Within optB86b-vdW, the (001) facet of orthorhombic NiGe (11.5 Å thick) (remark: doubtful: it includes the strain energy of another functional's geometry) is found to have a surface energy of 1.71 J/m2.
The (110) facet of cubic Sc-Co-Cu-In compound ScCoCuIn (space group F-43m, no. 216) (6.6 Å thick) was studied in HSE06 (remark: doubtful: it includes the strain energy of another functional's geometry), where its surface energy equals 1.54 J/m2.
The (110) facet of tetragonal LiTlSe2 (lithium thallium selenide) (space group I-42d, no. 122) (10.5 Å thick) was studied in PET-OMAD-S (machine-learned potential), where its surface energy equals 0.35 J/m2.
Within HSE06, the (001) facet of orthorhombic Pd-Au-Sn compound Pd8AuSn2 (space group Immm, no. 71) (12.0 Å thick) (remark: doubtful: it includes the strain energy of another functional's geometry) is found to have a surface energy of 1.44 J/m2.
The (010) facet of monoclinic Sr-Au-In compound Sr2AuIn3 (space group Cm, no. 8) (4.9 Å thick) was studied in r²SCAN+SOC (remark: doubtful: it includes the strain energy of another functional's geometry), where its surface energy equals 0.75 J/m2.
Within CHGNet 0.3.0 (machine-learned potential), the (10-10) facet of hexagonal Sc-Au-Sn compound ScAuSn (space group P63mc, no. 186) (7.8 Å thick) is found to have a surface energy of 0.47 J/m2.
The (110) surface of Y3Sc7 (space group C2/m) (9.0 Å film) was studied in r²SCAN+D3(BJ)-ATM (remark: doubtful: it includes the strain energy of another functional's geometry), where its surface energy equals 1.33 J/m2.
The (110) facet of orthorhombic Hf3Se (hafnium selenide) (space group Cmcm, no. 63) (10.1 Å thick) was studied in AM05 (remark: doubtful: it includes the strain energy of another functional's geometry), where its surface energy equals 1.92 J/m2.
The (101) surface of Hf3Zn2 (space group P4/mmm) (6.3 Å film) was studied in HSE06 (remark: doubtful: it includes the strain energy of another functional's geometry), where its surface energy equals 1.97 J/m2.
Within r²SCAN+rVV10, the (001) surface of Cr3Mn4 (space group I4/mmm) (9.7 Å film) is found to have a surface energy of 3.95 J/m2.
Within PBEsol, the (010) facet of orthorhombic InScN2 (indium scandium nitride) (space group Pmc21, no. 26) (18.3 Å thick) is found to have a surface energy of 1.37 J/m2.
The (100) facet of tetragonal In4GaAs5 (indium gallium arsenide) (space group I-4m2, no. 119) (6.4 Å thick) was studied in PBEsol, where its surface energy equals 0.60 J/m2.